Calculated properties

Compound & Case & Theory & Remark & Result \\
\hline
pristine (010) facet of β-phase Ga2O3 & etch step *OH + *OH → *O + H2O(g) (H2O forming from OH and a neighbouring OH; once the site has reacted with 2 HF), supercell cross-section 1.37 nm² & HSE06-D3(BJ)//r2SCAN+rVV10 & the saddle covers only a later part of the step; the surface is metastable, as it has a lower form & calculated thin-slab energy gap at the reaction saddle point, taking surface states into account 3.04 eV \\
Si0.5Ge0.5(100)-(2×1), with one F on each dimer atom & etch step H(g) → H (on the site's neighbour Ge), with the surface's Ge-Ge parted (the first reaction of H• near the Si-Ge back bond of (*Ge)(*GeF)(*Si)SiF), near the site: one Ge that starts bonded to Si at 2.39, Ge at 2.44, Ge at 2.44 and Ge at 2.45 Å, 1.22 nm² cell & HSE06-D3(BJ)//r2SCAN+rVV10 & its k-points omit Γ, so the gap may be too wide; one random arrangement of the alloy & calculated electronic gap of the starting thin slab model, counting surface states 1.82 eV; HOMO level of the slab before the etch step (E_vac = 0) -7.36 eV; E_LUMO (slab, before reaction, vs. vacuum) -5.54 eV; calculated Eg of the thin slab with adsorbed products, surface states included 0.93 eV \\
amorphous SiO2 terminated with free OH groups at 1.4 per nm² & etch step (*O)Si(OH)3 + H2O(g) → *OH + Si(OH)4(g) (H2O breaking the last Si-O back bond; once the site has reacted with 2 H2O), scission of the 1.63 Å bond at the Si with starting Si-O bonds of 1.61, 1.63, 1.63 and 1.63 Å, in-plane cell area 1.45 nm² & HSE06-D3(BJ)//r2SCAN+rVV10 & one patch of a glass that a learned potential made; one site of one small amorphous model; the reference surface relaxed to a lower form; the surface is metastable, as it has a lower form & calculated electronic gap of the starting thin slab model, counting surface states 6.90 eV; HOMO level of the slab before the etch step (E_vac = 0) -8.82 eV; E_LUMO (slab, before reaction, vs. vacuum) -1.91 eV; calculated thin-slab energy gap at the reaction saddle point, taking surface states into account 6.88 eV; calculated Eg (thin slab with surface states, after the step, any gaseous product desorbed) 6.79 eV; E_HOMO − E_vac of the slab (after the step, any gaseous product desorbed) -8.38 eV \\
Ge(100)-(2×1), with one H on each dimer atom & etch step (*Ge)2(*GeH)Ge• + CF3I(g) → (*Ge)2(*GeH)GeI + CF3(g) (the dangling bond taking I from CF3I), 1.28 nm² cell & r2SCAN+rVV10 & its k-points omit Γ, so the gap may be too wide & calculated electronic gap of the starting thin slab model, counting surface states 0.74 eV; calculated Eg (thin slab with surface states, after the step, any gaseous product desorbed) 1.39 eV \\
bare Si(100), with buckled dimers (p(2×2)) & reaction TaCl5 → TaCl4* + Cl* (dissociative adsorption), 1.18 nm² cell & HSE06-D3(BJ)//r2SCAN+rVV10 & its electronic state is in doubt; its k-points omit Γ, so the gap may be too wide & calculated thin-slab Eg including surface states in the adsorbed-product state 0.53 eV \\
amorphous Si3N4 with 4.3 NH2 and 4.3 NH per nm² & etch step (*N)Si(OH)3 + H2O(g) → *NH + Si(OH)4(g) (H2O breaking the last Si-N back bond, with a neighbouring group of the surface as the proton's relay; once the site has reacted with 2 H2O), at the Si that starts bonded to O at 1.63, O at 1.64, O at 1.64 and N at 1.71 Å, whose 1.71 Å bond breaks, 1.16 nm² cell & r2SCAN+rVV10 & one patch of a glass that a learned potential made; one site of one small amorphous model; the surface is metastable, as it has a lower form & calculated electronic gap of the starting thin slab model, counting surface states 3.98 eV \\
bare GaN(10-10) & etch step *GaCl2 + Cl2(g) → *GaCl2-Cl + Cl (on 1 N), where Cl is shared with Ga (Cl2 splitting its Cl-Cl bond; once the site has reacted with 2 Cl2), 0.99 nm² cell & r2SCAN+rVV10 & the reference surface relaxed to a lower form; the site starts with other ligands than the equation's & calculated electronic gap of the starting thin slab model, counting surface states 1.68 eV \\
bare (001) surface of monoclinic ZrO2 & etch step CH3F(g) → CH3 (on 1 O) + F (on 2 Zr) (CH3F breaking its C-F bond), supercell cross-section 1.07 nm² & HSE06-D3(BJ)//r2SCAN+rVV10 & the surface is metastable, as it has a lower form & calculated electronic gap of the starting thin slab model, counting surface states 5.05 eV; HOMO level of the slab before the etch step (E_vac = 0) -8.05 eV; E_LUMO (slab, before reaction, vs. vacuum) -3.00 eV; calculated thin-slab energy gap at the reaction saddle point, taking surface states into account 3.26 eV; calculated Eg of the thin slab with adsorbed products, surface states included 5.05 eV \\
bare amorphous Al2O3 & etch step *AlF2 + HF(g) → *AlF2-F + H (on 1 O), where F is shared with Al (HF splitting its H-F bond; once the site has reacted with 2 HF), at a site with one Al that starts bonded to F at 1.67, F at 1.75, O at 1.87, O at 1.89 and O at 1.94 Å, 1.11 nm² cell & HSE06-D3(BJ)//r2SCAN+rVV10 & one patch of a glass that a learned potential made & calculated electronic gap of the starting thin slab model, counting surface states 5.47 eV; HOMO level of the slab before the etch step (E_vac = 0) -8.90 eV; E_LUMO (slab, before reaction, vs. vacuum) -3.43 eV \\
amorphous Si2N2O with NH2, OH and NH surface densities of 1.7, 3.4 and 3.4 nm⁻², respectively & etch step (*N)(*O)2Si(OH) + H2O(g) → (*N)(*O)Si(OH)2 + *OH (H2O breaking the Si-O back bond, with a neighbouring group of the surface as the proton's relay), at the Si atom initially coordinated to three O at 1.62, 1.63 and 1.63 Å and one N at 1.71 Å, breaking the 1.63 Å bond, 1.18 nm² supercell & HSE06-D3(BJ)//r2SCAN+rVV10 & one patch of a glass that a learned potential made; one site of one small amorphous model; the surface is metastable, as it has a lower form & calculated electronic gap of the starting thin slab model, counting surface states 5.24 eV; HOMO level of the slab before the etch step (E_vac = 0) -6.43 eV; E_LUMO (slab, before reaction, vs. vacuum) -1.19 eV \\
AlN(10-10) surface with one NH2 bonded to each topmost Al atom and one H to each topmost N atom & reaction N-H* + N-Al(NH2)2* → (N)2Al(NH2)* + NH3 (condensation; following N-H* + AlMe3 → N-AlMe2* + CH4 and then N-AlMe2* + NH3 → N-AlMe(NH2)* + CH4 and then N-AlMe(NH2)* + NH3 → N-Al(NH2)2* + CH4; the grafted Al is bonded to one N and one NH2 of the surface), slab area 0.93 nm² per cell & HSE06-D3(BJ)//r2SCAN+rVV10 & may be largely strain & calculated thin-slab Eg including surface states after reaction and desorption of any gaseous byproduct 4.22 eV; E_HOMO − E_vac of the slab after the reaction step with any gaseous product removed -5.66 eV; post-reaction slab LUMO (vs. vacuum, any volatile product removed) -1.44 eV \\